Crystal	Symmetry	System	Method	Remark	Result
La2W2O9 (lanthanum tungsten oxide)	No. 2	Sc(W) (5-fold site), sublattice concentration 1/4	hybrid DFT (HSE06)	-	calculated largest eigenvalue gap in the neighborhood of the Fermi level 2.378 eV; calculated energy of the lowest unoccupied state relative to the highest occupied state 2.180 eV; total spin magnetic moment of the cell 3 μ_B; largest atomic spin magnetic moment 0.815 μ_B
MnPd2O6	P-31m	sheet, 2 layers	hybrid DFT (HSE06)	-	effective mass of electrons 0.83 m_e
RbEuS2O8	No. 15	V(S)^{×}, 48-site supercell, all Δμ = 0 relative to the elemental phases	hybrid DFT (HSE06)	doubtful: it includes the strain energy of another functional's geometry	defect formation enthalpy ΔHf 10.7 eV
(0 1 0)-oriented intermetallic BaSnBi2 surface	No. 63	slab thickness = 12.3 Å	DFT-PBEsol	-	calculated VBM–CBM gap 0.0 eV
Ta2PdSe6 (tantalum palladium selenide)	No. 12	V(Pd)^{×}, 45-site supercell, all Δμ = 0 relative to the elemental phases	vdW-DF-C09	doubtful: it includes the strain energy of another functional's geometry	defect formation enthalpy ΔHf 2.0 eV
(1 0 1)-oriented Rb2TeO2F4 surface	No. 87	slab thickness = 20.4 Å	HISS+SOC	-	calculated Eg^dir 6.399 eV
AuSe6Br2	No. 2	Au(i)^{×}, 27-site supercell, all Δμ = 0 relative to the elemental phases	SevenNet-0 (machine-learned potential)	doubtful: it includes the strain energy of another functional's geometry	defect formation enthalpy ΔHf 0.6 eV
intermetallic NbVMo3	No. 15	Fe(Mo) (next to 7 Mo, 6 Nb and 1 V), sublattice concentration 1/18	DFT (r2SCAN)	-	substitutional energy 1.3 eV
HfTa4Nb2C7	C2/m	neutral Ta-on-Nb antisite, 28-atom cell	hybrid DFT (HSE06)	-	N(E) within ~0.4 eV of EF 0.251 states/eV per atom
Cd2Zn6Se5STe2	Cm	-	hybrid DFT (HSE06)	-	volume per atom 26 Å³/atom
intermetallic Mo3Ir	No. 223	Rh(Ir), sublattice concentration 1/8	DFT (r2SCAN)	-	N(E) within ~0.4 eV of EF 1.061 states/eV per atom
Ga4Al3As7 (gallium aluminum arsenide)	No. 1	Al(Ga)^{×} (site 1 of 2), 42-site supercell, all Δμ = 0 relative to the elemental phases	PET-OMat-S (machine-learned potential)	-	defect formation enthalpy ΔHf -0.3 eV
Hf3Sn2S2Se8	No. 164	V(Se)^{×} (site 4 of 4), 45-site supercell, all Δμ = 0 relative to the elemental phases	rVV10	doubtful	defect formation enthalpy ΔHf 3.4 eV
CdIn2Se4 (cadmium indium selenide)	No. 141	Pb(In), sublattice concentration 1/8	DFT (r2SCAN)	-	lattice parameter a 8.119 angstrom; lattice parameter c 11.54 angstrom; doped-site bond distance d_avg, averaged over the 6 nearest neighbours 2.906 angstrom; relative variation of the volume per atom 1.568 %
(0 0 1)-oriented CsAuTeSe2 surface	No. 15	slab thickness = 7.3 Å	DFT (r2SCAN)	-	electron affinity χ 3.2 eV
MgZn4Se5	I-4	(100) surface, 9.0 Å film	hybrid DFT (HSE06)	-	electron affinity χ 4.1 eV
(1 0 0)-oriented Sr2Fe2OSe2F2 surface	No. 139	slab thickness = 4.0 Å	DFT (r2SCAN)	-	net magnetic moment μ 0.9 Bohr magnetons per atom
Pb4Ti2ZrSnO12	No. 42	-	DFT (r2SCAN)	doubtful: the cell and its end members may not have kept one structure	ΔH_mix relative to Pb2TiSnO6 (Pmm2) and Pb2TiZrO6 (Pmm2) -6.822 meV/atom
Ag4Al3	Cm	(010) surface, 5.9 Å film	DFT-PBEsol	-	N(E) within ~0.2 eV of EF 0.344 states/eV per atom
TiPtGe2	Pmc21	-	PET-OMAD-S (machine-learned potential)	doubtful: it relaxed to a cell whose proportions differ from the given one's by over 8%	E_form -0.5 eV/atom
SnSi5 (tin silicide)	No. 1	Ga(Si) (site 8 of 10), sublattice concentration 1/30	DFT (r2SCAN)	-	substitutional energy 0.3 eV
KLi2Sb	-	(010) film, about 14 Å thick (on the ordered crystal's own axes), with Na for the outermost Li	DFT (r2SCAN)	-	electron affinity χ 1.3 eV
(1 0 0)-oriented B5N4P surface	No. 82	slab thickness = 6.0 Å	PET-OMAD-S (machine-learned potential)	-	E_surf 2.8 J/m^2
zircon scandium orthovanadate	-	Ta(V), sublattice concentration 1/6	hybrid DFT (HSE06)	doubtful: it includes the strain energy of another functional's geometry	substitutional energy -0.5 eV